First-principles data

At the r2SCAN+rVV10+SOC level, Pb_Ge in GeSb₄Se₄ (P-3m1) (1/4 substitution) (remark: doubtful: it includes the strain energy of another functional's geometry) shows an energy of substitution of -0.69 eV.
According to r2SCAN+D3(BJ), neutral V_S (site 2 of 4) in InGa₃S₄ (R3m) (32-site supercell, all Δμ = 0 relative to the elemental phases) has a ΔEf of 2.24 eV.
According to r2SCAN, P substituting for S in Y5Se5S2 (C2/m) (1 in 6) has a near-Fermi-level density of states (DOS, window half-width ≈ 0.4 eV) of 0.140 states/eV per atom.
According to r2SCAN, W_Al (site 1 of 4) in kyanite (Al₂SiO₅) (1/8 substitution) has an energy of substitution of 6.73 eV.
According to HSE06, BaCa₂Zn₂Ga₂ (R-3m) has a near-Fermi-level density of states (DOS, window half-width ≈ 0.2 eV) of 0.319 states/eV per atom.
At the r2SCAN level, Ge5SeS5 (P1) (remark: doubtful: it includes the strain energy of another functional's geometry) shows an E_mix (ref. Ge₅Se₆ and Ge₅S₆, both C2/m) of 2.915 meV atom⁻¹.
According to HSE06+D3(BJ), a 2D slab of CuAsO₂ (P-1) (number of layers: 1) has an electron effective mass of 1.42 m_e.
At the r2SCAN+rVV10 level, Ag substituting for Cd (site 3 of 8) in Cd4SSe3 (P3m1) (1 in 24) shows an energy of substitution of 2.04 eV.
At the PBEsol level, neutral Oᵢ in CsMnO₆At (P312) (27-site supercell, all Δμ = 0 relative to the elemental phases) (remark: doubtful: the cell isn't fully relaxed) shows a ΔEf of 3.22 eV.
At the HSE06 level, Sn_Sb (site 2 of 2) in Sc₄AsSb₃ (Cmmm) (1/12 substitution) shows a near-Fermi-level density of states (DOS, window half-width ≈ 0.4 eV) of 0.148 states/eV per atom.
At the N12 level, Sr₂Au₃Zn₄Al (C222) shows a near-Fermi-level density of states (DOS, window half-width ≈ 0.4 eV) of 0.433 states/eV per atom.
According to r2SCAN, neutral V_Sn (next to 1 Ge and 3 Sn) in Sn₃Ge₃Si₂ (R3m) (32 atoms per supercell) has an average nearest-neighbor outward relaxation at the defect site of -0.526 Å and a maximum host-atom displacement of 0.565 Å.
At the PET-OMat-S (machine-learned potential) level, Sr_Ca in CaRh₃Sn₂ (P6mm) (1/6 substitution) shows an energy of substitution of 0.02 eV.
According to HSE06, the (11-20) surface of RbGeVCl6 (P312) (13.0 Å film) has a calculated band gap of 1.99 eV.
At the r2SCAN+SOC level, a neutral Bi vacancy (10-fold site) in YRh2Bi2 (Pmmn) (30-atom cell, from the pure elements) (remark: doubtful: it includes the strain energy of another functional's geometry) shows a ΔEf of 0.93 eV.
According to HSE03, Y₂Ni₂Cu₃ (C2/m) has a near-Fermi-level density of states (DOS, window half-width ≈ 0.4 eV) of 0.448 states/eV per atom.
According to r2SCAN+SOC, the (10-10) SrRh₂ surface (P6₃/mmc) (4.7 Å thick film) (remark: doubtful: it includes the strain energy of another functional's geometry) has a surface energy per unit area of 1.11 J m⁻².
At the r2SCAN level, Ir substituting for Si (site 2 of 3) in 6H-SiC (P63mc) (1 in 24) (remark: doubtful) shows a total magnetic moment per cell of 0.500 Bohr magnetons and a largest on-site spin moment of 0.142 Bohr magnetons.
According to HSE06, neutral V_Ga (next to 3 Pt) in Zr₂PtPdGa₂ (P-6m2) (36-site supercell, all Δμ = 0 relative to the elemental phases) (remark: doubtful: it includes the strain energy of another functional's geometry) has a ΔEf of 2.74 eV.
At the HSE06 level, the (010) La₂CuSi₂ surface (C2/m) (4.2 Å thick film) shows an E_vac − EF of 2.44 eV.
According to r2SCAN, neutral V_Ba in BaAuSbTe₃ (P2₁/m) (24 atoms per supercell) has an average nearest-neighbor outward relaxation at the defect site of -0.067 Å and a maximum host-atom displacement of 0.947 Å.
According to r2SCAN+D3(BJ), neutral Cuᵢ in disodium peroxide (NaO) (P6₃/mmc) (32 atoms per supercell) has a total magnetic moment per cell of 1 Bohr magnetons and a largest on-site spin moment of 0.286 Bohr magnetons.
At the PBEsol level, a neutral Si interstitial in Ge3Si2 (I-4m2) (30-atom cell, Si-rich) (remark: doubtful) shows a ΔEf of 3.37 eV.
According to MS0, Mo3Al2C (P4132) (remark: doubtful: it includes the strain energy of another functional's geometry) has a formation enthalpy of -0.13 eV/atom.
At the r2SCAN level, neutral V_Ta (site 1 of 2) in Ta₃NbCo₁₂ (P-6m2) (48 atoms per supercell) shows a near-Fermi-level density of states (DOS, window half-width ≈ 0.4 eV) of 0.696 states/eV per atom, a spin polarisation in the vicinity of the Fermi level of -54.82 %, a total magnetic moment per cell of 29.22 Bohr magnetons and a largest on-site spin moment of 1.520 Bohr magnetons.
According to r2SCAN, Sr2NiSi3 (P-62m) has a near-Fermi-level density of states (DOS, window half-width ≈ 0.4 eV) of 0.314 states/eV per atom.
According to LDA, Si_C in Zr₃V₃C (Fd-3m) (1/4 substitution) (remark: doubtful: it includes the strain energy of another functional's geometry) has an energy of substitution of 1.92 eV.
At the HSE06 level, the (010) Pb₄AsI₅ surface (C2/m) (8.9 Å thick film) shows an electron affinity χ of 3.63 eV.
According to rMS-RPBEl, neutral V_Au in Mg₄Au₂Ag₃ (P-3m1) (36 atoms per supercell) has a near-Fermi-level density of states (DOS, window half-width ≈ 0.4 eV) of 0.283 states/eV per atom.
At the r2SCAN+rVV10 level, neutral Cu_Ag (next to 2 Ag, 6 Cu and 4 Sn) in Ag₂Cu₃NiSn₂ (Pm) (32-site supercell, all Δμ = 0 relative to the elemental phases) (remark: doubtful: it includes the strain energy of another functional's geometry) shows a ΔEf of -0.16 eV.
According to HSE06, neutral V_As (site 1 of 3) in In₃Ga₄As₇ (R3) (28-site supercell, all Δμ = 0 relative to the elemental phases) (remark: doubtful: it includes the strain energy of another functional's geometry) has a ΔEf of 3.22 eV.
At the r2SCAN level, neutral V_Pt in CaLa₂Pt₂ (P4/mbm) (30 atoms per supercell) shows an average nearest-neighbor outward relaxation at the defect site of 0.059 Å and a maximum host-atom displacement of 0.147 Å.